First-principles data

According to HISS+SOC, Ag2HfCl6 (No. 162) has a calculated E_g (direct) of 4.914 eV. According to DFT (r2SCAN), a Ni_Pt (q = 0) center (next to 7 Al and 1 Ni) in Pt3NiCuAl7 (No. 38) (24 atoms/cell) has a N(E) within ~0.4 eV of E_F of 0.368 states/eV per atom. At the HISS level, the (001) facet of Ti8AlSb2 (No. 12) (12.7 Å thick) (remark: doubtful: it includes the strain energy of another functional's geometry) shows a surface energy per unit area of 1.54 J/m^2. According to PET-MAD-S 1.6 (machine-learned potential), TiTa2Si6 (No. 21) has a formation energy from the elements of -0.49 eV atom⁻¹.